1. Ba2SrTi3O9 (Cmmm), +2% biaxial strain in the (001) plane, other dimensions held: PBEsol strain energy per atom 11.82 meV per atom, average in-plane stress (σxx + σyy)/2 (tensile > 0) 7.705 GPa